Calculated properties

4H-SiC (P63mc), Cl on C's site next to N on C's site, in its lowest form at each charge by HSE06 (remark: not checked against measurements) → relaxation volume ΔV_rel of the +2 charge state, Fermi energy at the valence band edge 11.5 Å^3, trace of the relaxation volume tensor for q = +2, EF at the CBM 12.2 Å^3, gradient of formation energy against tensile biaxial strain, (001) plane, charge +2, p-type limit (EF at VBM) -376 meV/%, strain derivative of the defect formation energy for uniaxial stress along [100] (tensile strain positive), charge state +2, EF at the VBM, minimum over defect orientations -287 meV/%, maximum strain derivative of the defect formation energy over orientations, uniaxial tension along [100], charge state +2, Fermi level at the VBM -65 meV/%
zinc-blende GaAs (F-43m), As on Ga's site next to Cu on Ga's site, in its lowest form at each charge by r2SCAN → Ω_rel at q = 0 -1.5 Å^3, formation energy sensitivity to equibiaxial tensile strain in the (001) plane for the defect with charge 0, ∂E_form/∂ε 8 meV/%, strain derivative of the defect formation energy for uniaxial stress along [110] (tensile strain positive), charge state 0, minimum over defect orientations 3 meV/%, maximum ∂E_form/∂ε over orientations, uniaxial tension along [110] with lateral relaxation, charge state 0 4 meV/%
Al3Ni (Pnma, orthorhombic), N_{i}–Vac_{Al} complex, vacancy on the 4c Al site by r2SCAN (remark: a host atom left its site as it relaxed) → point-defect relaxation volume from a 192-site supercell calculation 5.9 Å^3, shortest defect–Al distance 1.84 angstrom, separation between the N defect and the vacancy center 2.41 angstrom, net atomic charge of the N defect atom from Bader analysis -2.44 e
rutile SnO2, Ga_{Sn}–Sb_{Sn} complex, in its lowest form at each charge by HSE06 (remark: not checked against measurements) → relaxation volume ΔV_rel of the +1 charge state, Fermi energy at the valence band edge -6.1 Å^3, trace of the relaxation volume tensor for q = +1, EF at the CBM 2.7 Å^3